Simulation summary

## HfTaC₂ (#123)
DFT (r2SCAN) results
remark: doubtful: it includes the strain energy of another functional's geometry
mixing enthalpy with respect to Fm-3m TaC and Fm-3m HfC: -30.69 meV per atom